1. LiTbSe2 (R-3m): r2SCAN meta-GGA r2SCAN electronic dielectric constant 6.13
2. Ce2Sr6O9 (Cmcm, No. 63), gap: HSE06, wavelength: 589, thickness: 500: r2SCAN meta-GGA calculated E_P at the smallest direct gap 0.03 eV